{"compound": "orthorhombic ThTaN₃", "space_group": "Pnma", "method": "PBEsol", "formation energy from the elements [eV/atom]": -1.57}
{"compound": "monoclinic CsLa₃SnTe₃", "space_group": "P2₁/m", "method": "r²SCAN+rVV10", "formation energy from the elements [eV/atom]": -1.58}